Computed values

CdTe (space group F-43m) doped with 9.0×10²⁰ cm⁻³ Li occupying 6.25% of the Cd sublattice, periodic dopant array, charge state q = 0, cell fixed to the undoped r2SCAN+rVV10 lattice, no SOC
functional: TASK on r2SCAN geometries
remark: the same calculation in HSE06 missed its lab check
calculated change in the gap between the host-like VBM and CBM on doping: 0.152 eV

4H-SiC(0001̄) terminated by one H per top-layer C atom, after adsorption of 6.1 HF nm⁻², removal of one surface atom as SiF4(g), simulation cell with a 0.98 nm² cross-section parallel to the surface
functional: RPBE//r2SCAN+rVV10
remark: not checked against measurements; a rebuilt layer, which a real surface needn't reach; an upper bound; on the hexagonally stacked one of this polytype's two terraces
minimum removal energy over the sites sampled, any ligands coming from the surface: 2.00 eV

C on Si's site near the interface of nitrided SiO2 on the polar faces of 4H-SiC, 1.9 Å into the amorphous SiO2 from interface 2, the C face, (000-1), of 4H-SiC against nitrided SiO2, at a site bonded to 4 O
functional: DFT-HSE06
remark: one site in one model; this method missed its lab check; includes rebonding
Franck–Condon level for +1 → 0 above the valence band top of 4H-SiC: 2.87 eV
lattice relaxation energy following the vertical +1 → 0 transition: 2.32 eV
ΔQ = (Σ m_i ΔR_i²)^½ between charge states +1 and 0: 7.7 amu^½ Å

alpha-Al₂O₃, magnesium-on-aluminum substitution paired with a nitrogen-on-oxygen substitution (MgAl–NO), charge 0, spin 1, about C1 symmetry, nucleus: Mg with 5 O at 1.90 to 2.13 Å and 1 N at 2.30 Å, part of the defect, 2.3 Å from the atom with the most spin
functional: DFT-HSE06
remark: the isotropic part lacks core polarization
²⁵Mg isotropic hyperfine coupling constant: 0.88 MHz
²⁵Mg axial hyperfine parameter b (A∥ = a + 2b): -0.60 MHz

amorphous phase of In-Ga-Zn-O with 2:3:1 cation stoichiometry, H atom (neighbours In at 1.81 Å (which has 5 O), In at 2.23 Å (5 O); nearest O at 2.49 and 2.60 Å) at an O vacancy with one H 2.1 Å away (charge -1; as H on metal; the missing O was bonded to 1 In and 2 Ga; the metals nearest to the vacant site are Ga at 1.6 Å, Ga at 1.6 Å, In at 2.3 Å, Ga at 3.5 Å and Ga at 3.8 Å)
functional: HSE06 on r2SCAN geometries
remark: such values missed their lab check, which had only other elements; a learned potential made the glass; metals trap two of the electrons, and in HSE06 such forms are almost never as stable as charge +1
²H QCC (C_Q): 0.042 MHz
asymmetry parameter η of the electric field gradient tensor: 0.44

ideal fcc Cu crystal, mode I loading normal to (335) at 0 K, fixed cross-section, no shear, slip suppressed by the minimum cell size, tension positive
functional: DFT-PBEsol
normal traction at 0% strain: 0.1 GPa
normal traction at 3% strain: 7.1 GPa
normal traction at 6% strain: 12.5 GPa
normal traction at 9% strain: 16.8 GPa
normal traction at 12% strain: 20.0 GPa
normal traction at 15% strain: 22.3 GPa

w-AlN, lithium-on-aluminum substitution (LiAl), charge 0, spin 1, about Cs symmetry, nucleus: N with 3 Al at 1.83 to 1.86 Å and 1 Li at 1.90 Å, 3.32 Å from the atom with the most spin, mean of 2 alike
functional: DFT-HSE06
isotropic part of the nitrogen-14 hyperfine tensor: 2.73 MHz
nitrogen-14 anisotropic hyperfine parameter (A∥ − a)/2: 1.93 MHz
¹⁴N nuclear quadrupole coupling constant: -0.56 MHz
η_Q: 0.58
Voronoi atomic spin population ρ: 0.084 electrons
s-orbital spin population in the atom's PAW sphere: 0.003 electrons

surface reaction cyclo[CCHCHCHCHCH](a) → CHCHCHCHCCH(a) on the W(110) facet
functional: optB88-vdW//rev-vdW-DF2
remark: the same calculation in rev-vdW-DF2 missed its lab check
reaction barrier measured from the adsorbed reactant: 0.76 eV

bare β-Ga2O3(010), C atom (in C2H6N; bonded to 3 H and N; C-N 1.46 Å) of reacted SiH(NMe2)3 (split into C4H12N2Si (on Ga and O), H (on Ga) and C2H6N (on Ga)), coverage 0.73 per nm²
functional: r2SCAN ΔSCF on r2SCAN+rVV10 geometries
remark: its lab check passed, but had no case like this; the surface is metastable, as it has a lower form; other products may be lower
C 1s binding energy (referenced to the vacuum level of the adsorbate-free surface, calibrated to one measured line): 290.52 eV

2×1-reconstructed Si(100) slab with both atoms of every dimer singly F-terminated, N atom (in C8H24N4Ta; bonded to 2 C and Ta; N-C 1.44 to 1.45 Å, N-Ta 2.04 Å; one of 2 alike) of reacted Ta(NMe2)5 (split into C8H24FN4Ta (with F from the slab, with no bond to the surface) and C2H6N (on Si)), adsorption density 0.85 nm⁻²
functional: PBEsol ΔSCF on r2SCAN+rVV10 geometries
remark: not checked against measurements; other products may be lower
N 1s core-level shift vs. N bonded to 2 C and Ta in gas-phase Ta(NMe2)5, averaged over 5 such atoms: 0.23 eV

[Y(C₂H₅O₇P₂)(H₂O)₆] in water, square antiprismatic, singlet, ligand bound by 2 phosphoryl O, protonated at alcohol O and phosphoryl O; ligand, in any protonation state: 1-hydroxyethane-1,1-diphosphonate
functional: ωB97M-V/SMD//B3LYP-D4 with no outer waters
Y IAO atomic charge: 1.39 e
net IAO charge of the 1-hydroxyethane-1,1-diphosphonate ligand: -2.20 e
mean IAO partial charge on the H₂O ligands: 0.13 e
maximum hydrogen IAO charge: 0.431 e

P replacing one Si atom near the interface of the Si₄O₅N₂/Si(001) stack after H addition, distance from interface 1 into the Si: 7.7 Å
functional: DFT-HSE06
remark: one site in one model; not checked against measurements
passivation reaction energy referenced to molecular H₂ (E_F at Si mid-gap, negative = exothermic): 1.07 eV

GaAs in F4̄3m, vacancy on the As sublattice at the Ga core of the perfect 60° dislocation, Burgers vector 1/2⟨110⟩, line along ⟨110⟩, glide plane (111), core structure: glide set, with a 5/7 ring and a single period, one defect per 16.0 Å of line
functional: HSE06 on r2SCAN geometries
remark: the same calculation in r2SCAN missed its lab check in Si; includes the potential of a charged line, which depends on the cell
binding energy to the dislocation (positive = attractive) for a mid-gap Fermi level, charge state -1 at the core and +1 in the bulk: 2.03 eV
E_b to the dislocation (q = +1, E_b > 0 attractive): 1.37 eV
E_b to the dislocation (q = -1, E_b > 0 attractive): 2.27 eV

rutile TiO₂ in P4₂/mnm, iridium-on-titanium substitution (IrTi), total spin moment of 1 μB in the 0 charge state and 0 μB in the -1 charge state
functional: DFT-HSE06
remark: depends on the cell's size; such energies were too low in their lab check
vertical PL energy, conduction band electron captured by the defect at q = 0: 0.87 eV
vertical electron photoionization energy of the defect in charge state -1: 2.21 eV

amorphous phase of In-Ga-Zn-O with 1:4:1 cation stoichiometry, Ga atom (bonded to 4 O; 3.45 Å from the defect) at interstitial H (charge -1; as a hydroxyl; nearest metals Zn at 2.7 Å, In at 2.7 Å, In at 3.1 Å, Zn at 3.2 Å and Ga at 3.3 Å)
functional: DFT-r2SCAN
remark: such values missed their lab check; a learned potential made the glass; metals trap two of the electrons, and in HSE06 such forms are almost never as stable as charge +1
⁷¹Ga quadrupolar coupling constant C_Q: -13.7 MHz
asymmetry parameter η of the electric field gradient tensor: 0.53

O vacancy near the interface between amorphous HfO₂ and monolayer MoS₂, HfO₂ on top, 3.1 Å into the amorphous HfO2 from interface 1, total charge +2, reaction: among the atoms of H in the O vacancy + H on a nearby anion, a step that breaks O-H and forms Hf-H, O-H and O-H
functional: r2SCAN+rVV10
remark: one path at one site in one model; a more direct path may be much lower; only H's modes are counted, with one too many at the saddle; not checked against measurements
ZPE(TS) − ZPE(initial state), H isotope: -0.081 eV
ΔE_ZPE‡ (forward, D): -0.058 eV
zero-point energy correction to the reverse barrier for hydrogen: -0.030 eV
zero-point energy correction to the reverse barrier for deuterium: -0.021 eV
ZPE correction to ΔE_rxn with ordinary hydrogen (protium): -0.051 eV
reaction ZPE change, products minus reactants, with D: -0.036 eV

HfZrO₄ in Pc, tungsten-on-hafnium substitution paired with hydrogen at an interstitial site (W_Hf–Hᵢ), polar orthorhombic phase, Hf and Zr in alternate (001) planes, charge -2, spin 1/2, about C1 symmetry, nucleus: H with 1 W at 1.71 Å, 1 Zr at 2.16 Å and 1 Hf at 2.21 Å, part of the defect, 1.71 Å from the atom with the most spin
functional: PBEsol on HSE06 geometries
isotropic hyperfine constant a of the ¹H nucleus: -23.0 MHz
axial component b of the ¹H hyperfine tensor (with A∥ = a + 2b): 8.96 MHz
Voronoi atomic spin population ρ: 0.034 electrons

hydroxylated monoclinic HfO₂ (1̄11) facet with 2.3 terminal OH and 2.3 μ-OH groups per nm², surface Hf atom (bonded to 6 O, and to N of the adsorbate; 1.8 Å below the adsorbate-free surface's top heavy atom; one of 2 alike) beside the adsorbed product of the step O-H* + Sb(NMe2)3 → O-Sb(NMe2)2* + HNMe2, adsorption density 0.76 nm⁻²
functional: PBEsol ΔSCF on r2SCAN+rVV10 geometries
remark: its lab check passed, but had no case like this; its calibration, in a metal, may not carry over; the product may have lower forms; less sure, as electrons probably drifted into a level that the hole pulls down; less sure for a transition metal in a compound
Hf 4f7/2 binding energy (referenced to the vacuum level of the adsorbate-free surface, calibrated to one measured line): 21.00 eV

Rh in Fm3̄m, (111) cleavage through a layer of substitutional In on Rh sites, In in the uncleaved crystal, In areal density 4.0 nm⁻², i.e. 1 per 4 primitive 2D cells, uncharged cell, interlayer spacing 2.19 Å at the cut
functional: DFT-r2SCAN
remark: r2SCAN probably overstates the clean faces' magnetism
partial charge on indium from Bader analysis: 0.87 e
shortest indium-rhodium distance: 2.687 Å
length increase ΔL perpendicular to the sheet: 0.14 Å

reaction [CH3][N]1[SiH2]2[N]([CH3])[C]12[CH3]* → [CH3][N]1[SiH]2[N]([CH3])[C]12[CH3]* + H* on Ni/Si-terminated NiSi(010) (axes b < a < c)
functional: r2SCAN+rVV10//rev-vdW-DF2
remark: the same calculation in rev-vdW-DF2 missed its lab check; a bond is so stretched that an adsorbate may be little more than its pieces
reaction barrier measured from the adsorbed reactant: 0.19 eV

amorphous In-Ga-Zn oxide (In:Ga:Zn = 10:1:1), O atom (bonded to 3 In and 1 Zn at 2.01 to 2.34 Å), defect-free, quenched sample 5
functional: LAK on r2SCAN geometries
remark: such values missed their lab check; a learned potential made the glass
electric quadrupole coupling constant C_Q of the O-17 nucleus: 2.51 MHz

sulfur diffusion along the (112̄2)[11̄00] symmetric tilt grain boundary in hexagonal close-packed ruthenium
functional: RPBE
remark: the same calculation in r2SCAN missed its lab check
energy barrier for migration along [11̄00] of the pair formed by S on a Ru site and a Ru vacancy: 2.21 eV
energy barrier for migration along [112̄3̄] of the pair formed by S on a Ru site and a Ru vacancy: 1.85 eV
diffusion barrier of the S interstitial or interstitialcy along [11̄00]: 2.36 eV
diffusion barrier of the S interstitial or interstitialcy along [112̄3̄]: 1.78 eV

reaction Ir(MeCp)(cod)* → Ir(MeCp)* + cod* on Ir(211) precovered with 5.5 H per nm², 1.82 nm² cell, cod: 1,5-cyclooctadiene
functional: harmonic transition-state theory on r2SCAN+rVV10//rev-vdW-DF2
remark: the same calculation in rev-vdW-DF2 missed its lab check on clean surfaces' barriers; the barrier may be far too high, as the path may not begin at the reactant's lowest pose; a lower path may have been missed; any barrier to entering the layer is left out; may be too fast, as any rise to the separated fragments isn't counted
log10 of the reactive sticking coefficient at 300 °C, neglecting site blocking by the layer: 0.0

the gas-phase dissociative ionization e⁻ + NbCl5(C2H4) → NbCl5 + C2H4⁺ + 2 e⁻
functional: PBE0-D3(BJ)//ωB97X-D3(BJ)
remark: not checked against measurements
thermochemical threshold at 0 K: 10.47 eV